First-principles data

Within rev-vdW-DF2//PBE0-D3(BJ), the gas-phase reaction Hf(N(CH3)2)4 → HfH(N(CH3)2)3 + CH3NCH2 (remark: not checked against measurements) is found to have a molar reaction enthalpy at 298 K of 180.2 kJ mol⁻¹. the gas-phase reaction cyclo[C(CH2CH3)(SiH3)CHCHCHCH] → cyclo[C(CHCH3)CHCHCHCH] + SiH4 was studied in ωB97M(2)//PBE0-D3(BJ) (remark: not checked against measurements), where its molar reaction enthalpy at 298 K equals 102.2 kJ mol⁻¹.